First-principles data

Crystal	System	Functional	Remark	Ru 3d5/2 BE (vs. E_F, one-point calibration to experiment) [eV]	XPS chemical shift of Ru 3d5/2 from the substrate component [eV]
bare Ru(0001) slab	surface Ru atom (bonded to 9 Ru, and to Hf of the adsorbate; level with the adsorbate-free surface's top heavy atom; one of 2 alike) beside reacted HfCp2Cl2 (split into C10H10ClHf (on Ru) and Cl (on Ru)), adsorbed at a surface density of 0.99 × 10¹⁴ per cm²	PBEsol ΔSCF on r²SCAN+rVV10 geometries	its lab check passed, but had no case like this; other products may be lower	279.54	-0.46